With LAK on r2SCAN geometries, we obtain for an O atom (bonded to 1 In, 1 Ga and 1 Zn; 2.90 Å from the defect) at an O vacancy holding one H (charge +1; as H on metal; the missing O was bonded to 2 In and 1 Zn; nearest metals Zn at 1.8 Å, In at 2.1 Å, In at 2.1 Å, Ga at 3.3 Å and Zn at 3.5 Å) in amorphous InGaZnO₄ quenched at 3 K/ps (remark: such values missed their lab check; a learned potential made the glass) a nuclear quadrupole coupling constant C_Q of ¹⁷O of 5.22 MHz.